Crystal, Space group, System, Method, Work function φ [eV]
Ga1 Ni2 Si2, I4/mmm, "(1 1 0) face, no spin", r2SCAN, 4.40